Computed values

According to DFT-PBEsol, HfRuN2 (space group P3m1) (remark: doubtful: the cells may differ in a second way, such as a distortion that only some of them made, so their differences needn't come from the stated change) has a density of states N(E) averaged over approximately EF ± 0.2 eV of 0.260 states/eV per atom. According to DFT-PBE, intermetallic FeCoAu (space group Pmm2) has a density of states N(E) averaged over approximately EF ± 0.2 eV of 0.899 states/eV per atom, a spin polarisation in the vicinity of the Fermi level of -65.71 % and a largest local spin magnetic moment μ_spin of 2.799 μB. At the r2SCAN+D3(BJ) level, LiCH3O3 (space group Pna2_1) (at 4 GPa) shows an average volume per atom of 8 Å³/atom. According to RPBE, lead telluride (PbTe) (space group P6_3/mmc) (remark: doubtful: it includes the strain energy of another functional's geometry) has an E − E_rocksalt of 59.52 meV/atom. At the DFT-PBEsol level, B7N6As (space group I-4m2) shows a density of states N(E) averaged over approximately EF ± 0.4 eV of 0.067 states/eV per atom. At the DFT-PBE level, Ga2TaNbN4 (space group P3m1) (P3m1 order with 10% unlike pairs) shows an average volume per atom of 10 Å³/atom. At the DFT-r2SCAN level, yttrium gallium nitride (Y2GaN3) (space group P-3m1) (at 10 GPa) shows a theoretical band-gap energy of 1.2 eV. At the DFT-PBE level, Hf2PbSiO8 (space group P2) (on the lattice of SnHf2SiO8) shows an electron effective mass of 0.71 m₀. At the HSE06@PBE level, lead aluminum tantalum oxide (Pb2AlTaO6) (space group P4/mmm) (+1% biaxial strain in the (001) plane) shows a theoretical band-gap energy of 2.9 eV. According to DFT-HSE06, cubic BP has a theoretical band-gap energy of 2.1 eV. As measured, BP (F-43m) has a band gap of 1.97 eV (zinc blende, single crystal, 298 K, indirect, electroluminescence). At the HSE06@PBE level, lithium tantalum niobium oxide (Li3TaNb2O9) (space group Cm) shows a theoretical band-gap energy of 4.6 eV. At the DFT-PBEsol level, Mg3Zn2CdS3Se3 (space group P31m) (-1.2% uniaxial strain along [0001]) shows an electron effective mass of 0.15 m₀.